## a-InGaZnO4 model prepared by cooling at 270 K/ps, O atom (neighbours Ga at 1.86 Å (which has 4 O), Zn at 2.06 Å (5 O), Zn at 2.13 Å (4 O), Zn at 2.15 Å (4 O); 2.4 Å from the defect) at interstitial H (charge 0; as H on metal; nearest metals Zn at 1.7 Å, Zn at 1.7 Å, Zn at 2.6 Å, Zn at 2.7 Å and Zn at 3.0 Å)
HSE06 on r²SCAN geometries results
remark: a learned potential made the glass; this form is never the stable one in HSE06
net s spin on the atom (in its PAW sphere): 0.005 electrons
net p spin on the atom (in its PAW sphere): 0.075 electrons